DFT results

When the reaction O-H* + HfCpCl3 → O-HfCl3* + CpH (HfCpCl3 = trichloro(cyclopentadienyl)hafnium) at a full inhibitor layer of acetylacetone (enol) (bound by Hacac + OH* → C5H7O2* + H2O; 3.3 per nm²) on amorphous HfO<sub>2</sub> film surface with an areal OH density of 6.7/nm² (lateral cell area: 1.19 nm²) is calculated with ωB97M-V//r2SCAN+rVV10 (remark: not checked against measurements; a surface atom is drawn up, over an unknown barrier; one patch of a glass that a learned potential made), the reaction energy (from the separated reactants to the adsorbed products) is 0.46 eV and the reaction energy (from the separated reactants to the separated products) is 0.95 eV.